DFT-PBEsol run on Ca2ZnSnN in P4/mmm finished: DOS near E_F (about ±0.2 eV) = 0.347 states/eV per atom, G_H = 38.67 GPa, E_Hill = 96.23 GPa, stiffness matrix element C11 = 105.7 GPa, stiffness matrix element C12 = 8.16 GPa, stiffness matrix element C13 = 63.51 GPa
DFT-PBEsol run on tin antimonide (SnSb) in R3m, with the lattice vectors of BiSb finished: DOS near E_F (about ±0.2 eV) = 0.542 states/eV per atom, average Fermi velocity = 10.97 10⁵ m/s
MS2 run on NbZr2TiN4 in Pmm2 finished: DOS near E_F (about ±0.2 eV) = 0.400 states/eV per atom
DFT-HSE06 run on ordered TaAs0.5P1.5 in P1 (remark: doubtful: it includes the strain energy of another functional's geometry) finished: excess enthalpy over a mechanical mixture of C2/m TaAs2 and C2/m TaP2 = 6.535 meV atom⁻¹
DFT-HSE06 run on ZrTiCu in P4/mmm (remark: without LO-TO splitting) finished: ω_max(Γ) = 271 1/cm
DFT-r2SCAN run on V3Ni2 in I4/mmm finished: formation energy per atom = -0.16 eV/atom
HSE03 run on MnZn2CoSe4 in P-42m, +1.5% [001] uniaxial strain finished: maximum local spin moment = 4.415 μB, strain energy per atom = 0.771 meV atom⁻¹, axial stress under uniaxial loading (tensile positive) = 0.677 GPa
DFT-r2SCAN run on Pb3GeO8 in P-4m2 finished: formation energy per atom = -1.03 eV/atom